First-principles data

formula  symmetry  system  functional  remark  result
AsMnNb(10-10)  P-62m, hexagonal  22.3 Å film  HSE  not the ground state  electronic density of states near the Fermi level (within about 0.2 eV) 0.383 states/eV per atom; spin polarization near the Fermi level -5.70 %; maximum local spin moment 3.974 μB
Ca5Mg4Y(110)  P4/mmm, tetragonal  10.9 Å film  HSE  doubtful  electronic density of states near the Fermi level (within about 0.2 eV) 0.792 states/eV per atom
Ag2Si4Y3(010)  C2/m, monoclinic  8.4 Å film  HSE  -  electronic density of states near the Fermi level (within about 0.2 eV) 0.224 states/eV per atom
Rh2Pd7  P-31m  (10-10) surface, 16.3 Å film  r²SCAN  -  electronic density of states near the Fermi level (within about 0.2 eV) 1.923 states/eV per atom
Ag2LaPd5(100)  I4/mmm, tetragonal  8.3 Å film  HSE  doubtful  electronic density of states near the Fermi level (within about 0.2 eV) 0.148 states/eV per atom
Be2Re  -  film, in (10-10) orientation,, about 11 Å thick, with Ga for the outermost Be  HSE  -  electronic density of states near the Fermi level (within about 0.2 eV) 0.274 states/eV per atom
Mo6Nb2Ti  P-1, triclinic  -  r²SCAN  -  electronic density of states near the Fermi level (within about 0.2 eV) 0.635 states/eV per atom
MgPdY  -  film, in (001) orientation,, about 13 Å thick (on the ordered crystal's own axes), with Yb for the outermost Y  GGA-PBEsol  doubtful  electronic density of states near the Fermi level (within about 0.2 eV) 1.065 states/eV per atom
Au3CuIn  -  film, in (100) orientation,, about 8 Å thick (on the ordered crystal's own axes), with Ag for the outermost In  HSE  doubtful  electronic density of states near the Fermi level (within about 0.2 eV) 0.269 states/eV per atom
C6Mo2Ti3W(110)  C2/m, monoclinic  8.6 Å film  vdW-DF2  -  electronic density of states near the Fermi level (within about 0.2 eV) 0.449 states/eV per atom
Pd3S2  R32  (10-11) surface, 17.5 Å film  HSE  -  electronic density of states near the Fermi level (within about 0.2 eV) 0.329 states/eV per atom
Ca4InZn3(100)  I4/mmm, tetragonal  10.4 Å film  r²SCAN  doubtful  electronic density of states near the Fermi level (within about 0.2 eV) 0.512 states/eV per atom
BiNi(100)  Cmcm, orthorhombic  5.5 Å film  GGA-PBEsol  doubtful  electronic density of states near the Fermi level (within about 0.2 eV) 0.533 states/eV per atom
Ti4SbN2S  P-6m2  (11-20) surface, 7.9 Å film  HSEsol  -  electronic density of states near the Fermi level (within about 0.2 eV) 0.332 states/eV per atom
HfNb2Ta2  -  film, in (0001) orientation,, about 10 Å thick (on the ordered crystal's own axes), with V for the outermost Ta  rev-vdW-DF2  -  electronic density of states near the Fermi level (within about 0.2 eV) 1.337 states/eV per atom; spin polarization near the Fermi level -16.63 %; maximum local spin moment 1.407 μB
Cu3Ni6SbSn2(10-10)  P-3m1, trigonal  7.2 Å film  GGA-PBEsol  doubtful  electronic density of states near the Fermi level (within about 0.2 eV) 0.714 states/eV per atom
Ge2Nb2Ti(100)  P4/mbm, tetragonal  13.5 Å film  r²SCAN  -  electronic density of states near the Fermi level (within about 0.2 eV) 0.605 states/eV per atom
AgGaSr2(010)  Amm2, orthorhombic  4.5 Å film  BLYP  doubtful  electronic density of states near the Fermi level (within about 0.2 eV) 0.690 states/eV per atom
Al6Cu2Ru(11-20)  P-3m1, trigonal  8.1 Å film  GGA-PBEsol  -  electronic density of states near the Fermi level (within about 0.2 eV) 0.465 states/eV per atom
GaPdY2(110)  P4/mmm, tetragonal  4.9 Å film  N12  doubtful  electronic density of states near the Fermi level (within about 0.2 eV) 1.241 states/eV per atom
GaPdRuZn(110)  F-43m, cubic  8.5 Å film  HSE  -  electronic density of states near the Fermi level (within about 0.2 eV) 0.370 states/eV per atom
Fe6Ge2Si(10-10)  P-62m, hexagonal  5.6 Å film  HSE  -  electronic density of states near the Fermi level (within about 0.2 eV) 0.284 states/eV per atom; spin polarization near the Fermi level 3.07 %; maximum local spin moment 3.071 μB
SnTiZr  I4/mmm, tetragonal  -  HISS  -  electronic density of states near the Fermi level (within about 0.2 eV) 0.356 states/eV per atom; spin polarization near the Fermi level -12.81 %
Pd5Se(100)  C2/m, monoclinic  3.8 Å film  GGA-PBEsol  -  electronic density of states near the Fermi level (within about 0.2 eV) 1.415 states/eV per atom
In2Pd(111)  Fm-3m, cubic  14.7 Å film  r²SCAN  -  electronic density of states near the Fermi level (within about 0.2 eV) 0.373 states/eV per atom
NbMoSe4  C2/m  sheet, 1 layer  LDA  -  electronic density of states near the Fermi level (within about 0.2 eV) 0.630 states/eV per atom
Ge2LaPd(001)  Cmcm, orthorhombic  6.6 Å film  GGA-PBEsol  -  electronic density of states near the Fermi level (within about 0.2 eV) 0.852 states/eV per atom
VAl5  P6322  (10-10) surface, 4.2 Å film  r2SCAN+D3(BJ)  -  electronic density of states near the Fermi level (within about 0.2 eV) 0.491 states/eV per atom; maximum local spin moment 2.449 μB
Cu2NiSr  R-3m, rhombohedral  -  WC  -  electronic density of states near the Fermi level (within about 0.2 eV) 0.485 states/eV per atom; Fermi velocity averaged over the Fermi surface 4.991 10⁵ m/s
IrPt2S6  C2/m, monoclinic  two-dimensional structure, 1 layer  HSE06+D3(BJ)  -  electronic density of states near the Fermi level (within about 0.2 eV) 0.423 states/eV per atom
ordered InP0.5Sb0.5  P21/m, monoclinic  -  GGA-PBEsol  -  electronic density of states near the Fermi level (within about 0.2 eV) 0.372 states/eV per atom
NbSiSb  P4/nmm  (100) surface, 7.3 Å film  GGA-PBEsol  -  electronic density of states near the Fermi level (within about 0.2 eV) 0.644 states/eV per atom